Crystal, Case, Theory, Remark, Shortest cell edge in the pseudocubic setting [Å], Length of the middle pseudocubic axis [Å], Longest pseudocubic lattice parameter [Å]
Hf₀.₅Zr₀.₅O₂:Fe (6.25 cat%) in the monoclinic P21/c phase with compensating V_O on 1.56% of sites, "zero stress, one Hf₁₅Zr₁₅Fe₂O₆₃ special quasirandom structure (SQS)", r²SCAN, not checked against measurements, 5.133, 5.180, 5.309
antipolar orthorhombic (Pbca) Hf0.5Zr0.5O2 with Gd on 12.5% of the cation sites and Ta on 12.5% of the cation sites, "stress-free, one quasi-random Hf12Zr12Gd4Ta4O64 cell", r²SCAN+rVV10, not checked against measurements, 5.041, 5.097, 5.256
monoclinic (P21/c) Hf0.5Zr0.5O2 with N on 3.12% of the anion sites and compensating vacancies on 1.56% of the O sites, "clamped to the polar phase's (001) plane at +2% biaxial strain, in its own lowest orientation, one quasi-random Hf16Zr16O61N2 cell", DFT-LDA, not checked against measurements, 5.097, 5.099, 5.298
P21/c-phase Hf₀.₅Zr₀.₅O₂ with an uncompensated oxygen-vacancy concentration of 4.69% of oxygen sites, "zero stress, one Hf₁₆Zr₁₆O₆₁ special quasirandom structure (SQS)", GGA-PBEsol, not checked against measurements, 5.099, 5.202, 5.242
"tetragonal (P42/nmc) ZrO₂ co-doped with La on 3.12% and Ga on 3.12% of the cation sites, with compensating vacancies on 1.56% of the O sites", "zero stress, one Zr₃₀LaGaO₆₃ special quasirandom structure (SQS)", DFT-LDA, not checked against measurements, 5.058, 5.066, 5.078
Cd-doped antipolar orthorhombic Pbca Hf₀.₅Zr₀.₅O₂ with 3.12% Cd on the cation sites and 1.56% charge-compensating O vacancies on the O sites, "zero stress, one Zr₁₆Hf₁₅CdO₆₃ special quasirandom structure (SQS)", r²SCAN+rVV10, not checked against measurements, 5.013, 5.086, 5.244
tetragonal (P42/nmc) HfO2 with Si on 18.8% of the cation sites, "stress-free, one quasi-random Hf26Si6O64 cell", r²SCAN+rVV10, "not checked against measurements; the tetragonal cell is distorted, and is tetragonal only on average", 4.962, 5.008, 5.207
tetragonal (P42/nmc) HfO₂:Ca with Ca at a cation-site fraction of 3.12% and compensating V_O at an O-site fraction of 1.56%, "lattice-matched to the polar phase's (001) plane under -3% biaxial strain, own minimum-energy orientation, cation disorder from a single Hf₃₁CaO₆₃ SQS", DFT-LDA, not checked against measurements, 4.831, 5.030, 5.145
HfO₂:Sn (12.5 cat%) in the monoclinic P21/c phase, "zero stress, one Hf₂₈Sn₄O₆₄ special quasirandom structure (SQS)", GGA-PBEsol, not checked against measurements, 5.100, 5.166, 5.288
"tetragonal (P42/nmc) ZrO₂ co-doped with La on 6.25% and Ce on 3.12% of the cation sites, with compensating vacancies on 1.56% of the O sites", "zero stress, one Zr₂₉La₂CeO₆₃ special quasirandom structure (SQS)", HSE, "not checked against measurements; the tetragonal cell is distorted, and is tetragonal only on average", 5.135, 5.141, 5.218
tetragonal (P42/nmc) Hf0.5Zr0.5O2 with V on 12.5% of the cation sites and N on 6.25% of the anion sites, "stress-free, one quasi-random Hf14Zr14V4O60N4 cell", HSE, "not checked against measurements; the tetragonal cell is distorted, and is tetragonal only on average", 5.047, 5.054, 5.253
Si-doped tetragonal Hf₀.₅Zr₀.₅O₂ (P42/nmc) with 18.8% of the cation sites substituted, "zero stress, one Hf₁₃Zr₁₃Si₆O₆₄ special quasirandom structure (SQS)", GGA-PBEsol, "not checked against measurements; the tetragonal cell is distorted, and is tetragonal only on average", 4.971, 5.010, 5.227
"La,Gd-codoped m-ZrO₂ (P21/c), 3.12% La and 3.12% Gd per cation site, compensating V_O on 1.56% of O sites", "zero stress, one Zr₃₀LaGdO₆₃ special quasirandom structure (SQS)", r²SCAN+rVV10, not checked against measurements, 5.149, 5.259, 5.307
"tetragonal (P42/nmc) Hf0.5Zr0.5O2 with La on 12.5% of the cation sites, Si on 6.25% of the cation sites and compensating vacancies on 3.12% of the O sites", "stress-free, one quasi-random Hf13Zr13La4Si2O62 cell", r²SCAN, "not checked against measurements; the tetragonal cell is distorted, and is tetragonal only on average", 5.150, 5.205, 5.206
"cation-anion co-doped m-HfO₂ (P21/c), Y on 12.5% of cation sites, F on 6.25% of anion sites", "zero stress, one Hf₂₈Y₄O₆₀F₄ special quasirandom structure (SQS)", r²SCAN, not checked against measurements, 5.176, 5.204, 5.339
monoclinic (P21/c) ZrO2, "clamped to the polar phase's (001) plane at +1% biaxial strain, in its own lowest orientation", r²SCAN, not checked against measurements, 5.123, 5.272, 5.339
oxygen-deficient antipolar Pbca HfO₂ with cation fractions of 3.12% La and 3.12% Sc compensated by vacancies at 1.56% of the oxygen positions, "zero stress, one Hf₃₀LaScO₆₃ special quasirandom structure (SQS)", r²SCAN, not checked against measurements, 5.014, 5.088, 5.242
tetragonal (P42/nmc) Hf₀.₅Zr₀.₅O₂:Sr with Sr at a cation-site fraction of 3.12% and compensating V_O at an O-site fraction of 1.56%, "lattice-matched to the polar phase's (111) plane under +1% biaxial strain, own minimum-energy orientation, cation disorder from a single Zr₁₆Hf₁₅SrO₆₃ SQS", r²SCAN, "not checked against measurements; the tetragonal cell is distorted, and is tetragonal only on average", 5.104, 5.106, 5.224
antipolar orthorhombic (Pbca) HfO2 with Y on 12.5% of the cation sites and Nb on 12.5% of the cation sites, "stress-free, one quasi-random Hf24Y4Nb4O64 cell", r²SCAN, not checked against measurements, 5.027, 5.088, 5.244
monoclinic (P21/c) HfO2 with Ba on 3.12% of the cation sites and compensating vacancies on 1.56% of the O sites, "clamped to the polar phase's (111) plane at +3% biaxial strain, in its own lowest orientation, one quasi-random Hf31BaO63 cell", r²SCAN+rVV10, not checked against measurements, 4.972, 5.148, 5.329
"antipolar orthorhombic (Pbca) Hf0.5Zr0.5O2 with La on 6.25% of the cation sites, Al on 6.25% of the cation sites and compensating vacancies on 3.12% of the O sites", "stress-free, one quasi-random Hf14Zr14La2Al2O62 cell", r²SCAN+rVV10, not checked against measurements, 5.050, 5.111, 5.198
tetragonal (P42/nmc) Hf0.5Zr0.5O2 with Al on 12.5% of the cation sites and compensating vacancies on 3.12% of the O sites, "clamped to the polar phase's (111) plane at -2% biaxial strain, in its own lowest orientation, one quasi-random Hf14Zr14Al4O62 cell", GGA-PBEsol, "not checked against measurements; the tetragonal cell is distorted, and is tetragonal only on average", 5.016, 5.049, 5.125
Sb-doped antipolar orthorhombic Pbca Hf₀.₅Zr₀.₅O₂ with 12.5% Sb on the cation sites and 3.12% charge-compensating O vacancies on the O sites, "zero stress, one Hf₁₄Zr₁₄Sb₄O₆₂ special quasirandom structure (SQS)", r²SCAN+rVV10, not checked against measurements, 5.063, 5.118, 5.252
tetragonal (P42/nmc) HfO₂:Gd with Gd at a cation-site fraction of 6.25% and compensating V_O at an O-site fraction of 1.56%, "zero stress, one Hf₃₀Gd₂O₆₃ special quasirandom structure (SQS)", r²SCAN+rVV10, not checked against measurements, 5.070, 5.081, 5.157